DFT results

## amorphous InGaZnO4 (cooled at 3 K/ps), In atom (neighbours O at 2.09, 2.20, 2.25, 2.28 and 2.28 Å; nearest metal Ga at 3.07 Å; 2.06 Å from the defect) with the most spin in its sphere at an O vacancy (charge +1; the missing O was bonded to 3 In and 1 Zn; nearest metals In at 2.1 Å, Zn at 2.2 Å, In at 2.6 Å, In at 3.1 Å and In at 3.3 Å)
LAK on r²SCAN geometries results
remark: not checked against measurements; a learned potential made the glass; it may ionize in a larger cell; the isotropic part lacks core polarization; this form is never the stable one in HSE06
¹¹⁵In Fermi contact hyperfine coupling: 2661 MHz
¹¹⁵In hyperfine coupling tensor principal component (smallest in magnitude): 2616 MHz
¹¹⁵In HFCC (intermediate-magnitude principal component): 2618 MHz
¹¹⁵In hyperfine interaction along the principal axis of strongest coupling: 2749 MHz

## amorphous In-Ga-Zn oxide (In:Ga:Zn = 2:1:2), In atom (neighbours O at 2.08, 2.09, 2.11, 2.28 and 2.31 Å; nearest metal Ga at 3.06 Å; 3.32 Å from the defect) at interstitial H (charge 0; as H on metal; nearest metals Zn at 1.7 Å, Zn at 2.8 Å, Ga at 2.9 Å, In at 3.2 Å and In at 3.3 Å)
HSE06 on r²SCAN geometries results
remark: a learned potential made the glass; the structure isn't a minimum in HSE06; this method's Ga and In couplings were 30 to 70% too small in two measured radicals; the isotropic part lacks core polarization; this form is never the stable one in HSE06
¹¹⁵In Fermi contact hyperfine coupling: -17.1 MHz
¹¹⁵In hyperfine coupling tensor principal component (smallest in magnitude): -16.9 MHz
¹¹⁵In HFCC (intermediate-magnitude principal component): -17.1 MHz
¹¹⁵In hyperfine interaction along the principal axis of strongest coupling: -17.3 MHz

## indium gallium oxide (amorphous, 1 In per 1 Ga), In atom (neighbours O at 2.04, 2.05, 2.11 and 2.14 Å; nearest metal Ga at 3.35 Å; 4.82 Å from the defect) at an O vacancy (charge +1; the missing O was bonded to 3 Ga; nearest metals Ga at 1.9 Å, Ga at 2.1 Å, Ga at 2.3 Å, Ga at 3.3 Å and In at 3.4 Å)
LAK on r²SCAN geometries results
remark: not checked against measurements; a learned potential made the glass; the structure isn't a minimum in HSE06; it may ionize in a larger cell; the isotropic part lacks core polarization; this form is never the stable one in HSE06
¹¹⁵In Fermi contact hyperfine coupling: 115 MHz
¹¹⁵In hyperfine coupling tensor principal component (smallest in magnitude): 111 MHz
¹¹⁵In HFCC (intermediate-magnitude principal component): 112 MHz
¹¹⁵In hyperfine interaction along the principal axis of strongest coupling: 121 MHz

## a-InGaZnO (In:Ga:Zn = 3:1:1), In atom (neighbours O at 2.01, 2.04, 2.12, 2.23 and 2.31 Å; nearest metal In at 3.27 Å; 2.28 Å from the defect) at an O vacancy (charge +1; the missing O was bonded to 3 In; nearest metals In at 2.0 Å, In at 2.1 Å, In at 2.3 Å, In at 3.3 Å and Ga at 3.6 Å)
LAK on r²SCAN geometries results
remark: not checked against measurements; a learned potential made the glass; it may ionize in a larger cell; the isotropic part lacks core polarization; this form is never the stable one in HSE06
¹¹⁵In Fermi contact hyperfine coupling: 126 MHz
¹¹⁵In hyperfine coupling tensor principal component (smallest in magnitude): 120 MHz
¹¹⁵In HFCC (intermediate-magnitude principal component): 122 MHz
¹¹⁵In hyperfine interaction along the principal axis of strongest coupling: 135 MHz

## indium zinc oxide (amorphous, 1 In per 2 Zn), In atom (neighbours O at 2.11, 2.15, 2.16 and 2.17 Å; nearest metal Zn at 3.00 Å; 1.97 Å from the defect) with the most spin in its sphere at an O vacancy (charge +1; the missing O was bonded to 2 In and 2 Zn; nearest metals In at 2.0 Å, Zn at 2.3 Å, Zn at 2.5 Å, In at 2.7 Å and Zn at 3.2 Å)
r²SCAN results
remark: not checked against measurements; a learned potential made the glass; it may ionize in a larger cell; this method's Ga and In couplings were 30 to 70% too small in two measured radicals; the isotropic part lacks core polarization; this form is never the stable one in HSE06
¹¹⁵In Fermi contact hyperfine coupling: 1911 MHz
¹¹⁵In hyperfine coupling tensor principal component (smallest in magnitude): 1843 MHz
¹¹⁵In HFCC (intermediate-magnitude principal component): 1847 MHz
¹¹⁵In hyperfine interaction along the principal axis of strongest coupling: 2042 MHz

## amorphous In-Ga-Zn oxide (In:Ga:Zn = 1:3:2), In atom (neighbours O at 2.13, 2.16, 2.17 and 2.17 Å; nearest metal Ga at 3.03 Å; 2.0 Å from the defect) with the most spin in its sphere at an O vacancy (charge +1; the missing O was bonded to 2 In and 2 Zn; nearest metals In at 2.0 Å, Zn at 2.1 Å, Zn at 2.3 Å, In at 2.8 Å and Zn at 3.2 Å)
LAK on r²SCAN geometries results
remark: not checked against measurements; a learned potential made the glass; the isotropic part lacks core polarization; this form is never the stable one in HSE06
¹¹⁵In Fermi contact hyperfine coupling: 3625 MHz
¹¹⁵In hyperfine coupling tensor principal component (smallest in magnitude): 3544 MHz
¹¹⁵In HFCC (intermediate-magnitude principal component): 3550 MHz
¹¹⁵In hyperfine interaction along the principal axis of strongest coupling: 3780 MHz

## a-InGaZnO (In:Ga:Zn = 1:1:2), In atom (neighbours O at 2.11, 2.12, 2.13, 2.15 and 2.19 Å; nearest metal Zn at 2.89 Å; 3.03 Å from the defect) at an O vacancy holding two H (charge +1; as two H on metals; the missing O was bonded to 1 Ga and 2 Zn; nearest metals Ga at 1.9 Å, Zn at 2.0 Å, Zn at 2.2 Å, Zn at 3.2 Å and Ga at 3.3 Å)
LAK on r²SCAN geometries results
remark: a learned potential made the glass; the structure isn't a minimum in HSE06; the isotropic part lacks core polarization; this form is never the stable one in HSE06
¹¹⁵In Fermi contact hyperfine coupling: -42.5 MHz
¹¹⁵In hyperfine coupling tensor principal component (smallest in magnitude): -40.8 MHz
¹¹⁵In HFCC (intermediate-magnitude principal component): -42.6 MHz
¹¹⁵In hyperfine interaction along the principal axis of strongest coupling: -44.1 MHz

## indium zinc oxide (amorphous, 1 In per 3 Zn), In atom (neighbours O at 2.08, 2.09, 2.15, 2.16 and 2.33 Å; nearest metal Zn at 3.11 Å; 3.46 Å from the defect) at interstitial H (charge 0; as H on metal; nearest metals Zn at 1.7 Å, Zn at 1.8 Å, Zn at 2.5 Å, Zn at 2.8 Å and Zn at 2.8 Å)
r²SCAN results
remark: a learned potential made the glass; the structure isn't a minimum in HSE06; this method's Ga and In couplings were 30 to 70% too small in two measured radicals; the isotropic part lacks core polarization; this form is never the stable one in HSE06
¹¹⁵In Fermi contact hyperfine coupling: -34.6 MHz
¹¹⁵In hyperfine coupling tensor principal component (smallest in magnitude): -34.1 MHz
¹¹⁵In HFCC (intermediate-magnitude principal component): -34.4 MHz
¹¹⁵In hyperfine interaction along the principal axis of strongest coupling: -35.2 MHz